Ca-substituted wurtzite ZnO (8.33% cation-site substitution), zero pressure, one Zn44Ca4O48 SQS, single-domain state | DFT (r2SCAN) (remark: not checked against measurements) | piezoelectric constant e33: 1.43 C/m² | piezoelectric constant e31: -0.63 C/m² | piezoelectric constant e15: -0.47 C/m² | piezoelectric constant e31,f of a clamped film: -1.48 C/m²